DFT results

[PBEsol (partly with r2SCAN force constants) + T-matrix] β-CSi, Pt on the C site, charge +1, 1 unpaired electron (remark: not checked against measurements; the defect's scattering is probably a little low; a weak resonance can come from the cell's size; leaves out scattering by the defect's spin or reorientation; from a small supercell, whose images affect the defect strongly; rough, as it relaxed to another structure than r2SCAN's; that move may be an artifact of one k-point; rough, as its distortion may be an artifact of one k-point): ν_res for phonon scattering = 2.1 THz